| Crystal | Symmetry | System | Theory | Result |
|---|---|---|---|---|
| ordered Zr0.125Ti0.875O2 | #12 | - | r2SCAN | shear modulus G 56 GPa; modulus of elasticity 153 GPa |
| Ba2GeSi | Amm2 | - | r²SCAN+rVV10 | bulk elastic modulus 36 GPa |
| Cs2Ba25Ti2O28 | #99 | - | r²SCAN+rVV10 | energy of formation for a particle 5 nanometres in size -2.710 eV atom⁻¹ |
| Be11CrSe12 | #43 | - | r²SCANh | computed direct gap E_g^dir 1.61 eV; volumetric mass density 3.89 g/cm^3; formation energy ΔE_cp relative to the most competing phases 499 meV atom⁻¹ |
| Ti2Ru4SnGe | P4/mmm | - | r2SCAN | electronic part of the relative permittivity at the r²SCAN level 31.29 |
| Sr11As6O2 | P-4m2 | - | r2SCAN | V/N 29.4 Å3/atom |
| Ac3O4 | #164 | - | r2SCAN | bulk elastic modulus 80 GPa |
| Tl2TiO3 | #62 | - | the study of doping limits (r²SCAN, against HSE06's band edges) | E_CBM − E_pin for n-type doping 0.16 eV |
| Hf2Zr2C2O2N | #166 | - | r2SCAN | shear modulus G 138 GPa; modulus of elasticity 345 GPa |
| BaGdO2F | Imma | - | r2SCAN | E_f -3.59 eV atom⁻¹ |
| KBa2HfTaO7 | #129 | - | r2SCAN | volumetric mass density 7.10 g/cm^3; formation energy ΔE_cp relative to the most competing phases 16 meV atom⁻¹; cohesive energy (E_coh) 6.51 eV atom⁻¹ |
| Cs2Cd3S5 | #5 | - | r²SCANh | E_f -0.92 eV atom⁻¹ |
| SrGe4O9 | P321 | - | HSE06 | high-frequency relative permittivity 3.07; minimum optical phonon frequency at q = 0 36 cm^-1; highest zone-centre phonon wavenumber with the longitudinal-optical (LO) correction 936 cm^-1 |
| Ba2LuHfHO5 | #28 | - | r2SCAN | E_f -3.17 eV atom⁻¹ |
| Mg9Zn2As4Te5 | I-4m2 | - | r²SCAN+rVV10 | E_f -0.76 eV atom⁻¹ |
| ordered Sr0.5Ca1.5NF | #166 | - | HSE06 | E_f -2.00 eV atom⁻¹ |
| Sr3SbBr3 | #221 | - | HSE06 | computed direct gap E_g^dir 2.29 eV |
| Gd4Si2O7S3 | I41/amd | (001) surface | r2SCAN | surface energy γ 0.80 J m⁻² |
| Hf20Nb6N27 | #225 | - | r2SCAN | V/N 11.6 Å3/atom |
| CdSiP2 | P41212 | (100) surface | r²SCAN+rVV10 | ionisation energy 5.52 eV |
| Sr11Si4O19 | #119 | - | r2SCAN | volumetric mass density 4.20 g/cm^3; formation energy ΔE_cp relative to the most competing phases 101 meV atom⁻¹; cohesive energy (E_coh) 5.86 eV atom⁻¹ |
| cubic SrSnO3 | - | - | r²SCANh | total magnetic moment per atom 0.00 Bohr magnetons per atom |
| BeAl4P4Se | Pmn21 | - | r2SCAN | V/N 19.9 Å3/atom |
| ZnBe3Se3S | #31 | Li_Be | the study of a defect (r²SCAN+rVV10, against HSE06's band edges, with one trapped carrier's self-interaction removed) | mid-gap defect formation energy in the most favourable chemical-potential limit -0.21 eV |